Simulation summary

compound & symmetry & case & lab value & method & calculated energy gap [eV] \\
\hline
tin(IV) oxide & P6$_3$mc, no. 186 & (0001)-plane biaxial strain: +3% & unstrained SnO2 (rutile, P42/mnm): band gap = 3.7 eV (0 K) & PBE0@PBE & 3.0 \\
ordered Hg$_{0.5}$Zn$_{0.5}$Te & R3m, no. 160 & (11$\bar{2}$0) in-plane biaxial strain of +3.6%, no out-of-plane cell relaxation & - & DFT-PBE & 0.0 \\